Simulation summary

compound, symmetry, theory, atomic volume [Å3/atom]
Ba3ZrO5, Immm, r2SCAN, 18.1
WB₂O₆, "Cm, #8", r2SCAN+rVV10, 12.3